Computed values

| Crystal | Space group | System | Method | Result |
|---|---|---|---|---|
| hexagonal Ti2SbP | P63/mmc, #194 | Sb 3d XPS peak, reference: antimony, in space group 166 | DFT-r2SCAN | binding energy relative to the Fermi level 527.33 eV; core-level shift -0.87 eV; initial-state contribution to the binding energy shift -0.96 eV; final-state part of the XPS binding energy shift 0.09 eV |
| tetragonal Sr10FeRu4O20 | I4/m, #87 | - | r2SCAN+U | Sr phonon band center 134 cm^-1; Fe phonon band center 257 cm^-1; Ru phonon band center 262 cm^-1; O phonon band center 366 cm^-1 |
| triclinic CuCo2(PO4)2 | P-1, #2 | at 300 K | r2SCAN+U | κ_L 9.4 W/mK; isotope-pure lattice thermal conductivity (LTC) 9.4 W/mK; lattice thermal conductivity κ_L for 100 nm grains 5.7 W/mK; phonon thermal diffusivity 3.8 mm²/s; heat capacity at constant volume (C_v) 2.50 MJ/(m³ K); heat-capacity-weighted anharmonic phonon linewidth as a percentage of frequency 1.6 |
| Ca2Ge7O16 | P-4b2 | at 300 K | DFT-r2SCAN | cutoff frequency for 50% of the phonon heat transport in 100 nm grains 88 cm^-1; cutoff frequency for 90% of the phonon heat transport in 100 nm grains 281 cm^-1 |